With HSE06 ΔSCF on r2SCAN+rVV10 geometries, we obtain for a surface Al atom (bonded to 5 O; 1.5 Å below the adsorbate-free surface's top heavy atom) beside intact adsorbed hexafluoroacetylacetone (enol) on bare α-Al2O3(0001) (coverage 0.73 per nm²) (remark: its lab check passed, but had no case like this; at best metastable, as a reacted form is lower; a bond of the surface opens) an Al 2p3/2 binding energy shift relative to the substrate peak of 0.31 eV.